Simulation summary

Formula  Symmetry  Theory  Remark  Relative energy vs. the I-4m2 polymorph [meV/atom]
HfZrO4  I41/a  r²SCAN  -  -3.46
orthorhombic O4TiV  Pmn2_1, #31  r²SCAN  doubtful: it includes the strain energy of another functional's geometry  -24.23